First-principles data

Sr2Ga3 (space group Cmcm) | DFT (r2SCAN) | transport spin polarisation P_t (negative for minority spin): 0.00 % | smallest unscreened plasma frequency for any polarisation direction: 1.64 eV | ω_p (maximum over directions): 3.65 eV | ρ × λ: 27.3 10⁻¹⁶ Ω m² | ρλ along the best axis: 16.8 10⁻¹⁶ Ω m² | ρλ along the worst axis: 67.7 10⁻¹⁶ Ω m²
B19 Mg0.5Cd0.5 | r²SCAN+rVV10 | transport spin polarisation P_t (negative for minority spin): 0.00 % | Fermi velocity (RMS average): 11.57 10⁵ m/s | smallest unscreened plasma frequency for any polarisation direction: 6.10 eV | ρ × λ: 13.3 10⁻¹⁶ Ω m² | ρλ along the best axis: 11.5 10⁻¹⁶ Ω m² | ρλ along the worst axis: 15.6 10⁻¹⁶ Ω m²
Nb3Te2 (space group I4/mmm) | DFT (r2SCAN) | transport spin polarisation P_t (negative for minority spin): 0.00 % | smallest unscreened plasma frequency for any polarisation direction: 1.59 eV | ω_p (maximum over directions): 5.06 eV | ρ × λ: 17.0 10⁻¹⁶ Ω m² | ρλ along the best axis: 12.1 10⁻¹⁶ Ω m² | ρλ along the worst axis: 91.9 10⁻¹⁶ Ω m²
Hf3BeN (space group Cmcm) | DFT (r2SCAN) | transport spin polarisation P_t (negative for minority spin): 0.00 % | smallest unscreened plasma frequency for any polarisation direction: 2.63 eV | ω_p (maximum over directions): 5.20 eV | ρ × λ: 13.7 10⁻¹⁶ Ω m² | ρλ along the best axis: 7.9 10⁻¹⁶ Ω m² | ρλ along the worst axis: 25.4 10⁻¹⁶ Ω m²
Mg4Pt2Ag (space group R-3m) | DFT (r2SCAN) | transport spin polarisation P_t (negative for minority spin): 0.00 % | smallest unscreened plasma frequency for any polarisation direction: 4.72 eV | ω_p (maximum over directions): 6.03 eV | ρ × λ: 13.2 10⁻¹⁶ Ω m² | ρλ along the best axis: 12.0 10⁻¹⁶ Ω m² | ρλ along the worst axis: 16.5 10⁻¹⁶ Ω m²
TaGa3 (space group I4/mmm) | DFT (r2SCAN) | transport spin polarisation P_t (negative for minority spin): 0.00 % | smallest unscreened plasma frequency for any polarisation direction: 2.36 eV | ω_p (maximum over directions): 2.41 eV | ρ × λ: 44.8 10⁻¹⁶ Ω m² | ρλ along the best axis: 38.8 10⁻¹⁶ Ω m² | ρλ along the worst axis: 48.5 10⁻¹⁶ Ω m²
LiMgAg3 (space group P21/m) | DFT (r2SCAN) | transport spin polarisation P_t (negative for minority spin): 0.00 % | smallest unscreened plasma frequency for any polarisation direction: 6.48 eV | ω_p (maximum over directions): 7.55 eV | ρ × λ: 11.2 10⁻¹⁶ Ω m² | ρλ along the best axis: 9.9 10⁻¹⁶ Ω m² | ρλ along the worst axis: 13.0 10⁻¹⁶ Ω m²
MgNiAl3 (space group P21/m) | DFT (r2SCAN) | transport spin polarisation P_t (negative for minority spin): 0.00 % | smallest unscreened plasma frequency for any polarisation direction: 4.76 eV | ω_p (maximum over directions): 6.62 eV | ρ × λ: 12.2 10⁻¹⁶ Ω m² | ρλ along the best axis: 9.4 10⁻¹⁶ Ω m² | ρλ along the worst axis: 16.4 10⁻¹⁶ Ω m²